Calculated properties

HSE predicts that the (Va_{N} + H_{i}) complex in h-BN (at the measured lattice, charge +1, spin 1/2, about Cs symmetry, nucleus: B with 1 H at 1.22 Å and 2 N at 1.42 Å, 2.77 Å from the atom with the most spin) (remark: this charge is never the stable one; in a test radical the isotropic part was over 25% off the all-electron value) has a principal ¹¹B hyperfine coupling constant of smallest magnitude of 74.8 MHz, an intermediate-magnitude principal value of the ¹¹B hyperfine tensor of 75.2 MHz, a largest-magnitude principal value of the ¹¹B hyperfine tensor of 103 MHz and a core-polarization contribution to the ¹¹B isotropic hyperfine coupling constant of -6.79 MHz.
HSE predicts that the (B_{Si} + Ga_{Si}) complex in quartz (SiO2) (P3221, No. 154) (charge -1, spin 1/2, about C1 symmetry, nucleus: B with 4 O at 1.43 to 1.53 Å, part of the defect, 1.53 Å from the atom with the most spin) (remark: in a test radical the isotropic part was over 25% off the all-electron value) has a principal ¹¹B hyperfine coupling constant of smallest magnitude of -10.3 MHz, an intermediate-magnitude principal value of the ¹¹B hyperfine tensor of -19.2 MHz, a largest-magnitude principal value of the ¹¹B hyperfine tensor of -21.1 MHz and a core-polarization contribution to the ¹¹B isotropic hyperfine coupling constant of 1.89 MHz.
HSE gives the (B_{Si} + Mn_{i}) complex in diamond cubic Si (charge 0, spin 2, about Cs symmetry, nucleus: B with 4 Si at 2.08 to 2.15 Å and 1 Mn at 2.25 Å, part of the defect, 2.25 Å from the atom with the most spin) (remark: in a test radical the isotropic part was over 25% off the all-electron value) a principal ¹¹B hyperfine coupling constant of smallest magnitude of -3.91 MHz, an intermediate-magnitude principal value of the ¹¹B hyperfine tensor of -6.68 MHz, a largest-magnitude principal value of the ¹¹B hyperfine tensor of -7.02 MHz and a core-polarization contribution to the ¹¹B isotropic hyperfine coupling constant of -1.06 MHz.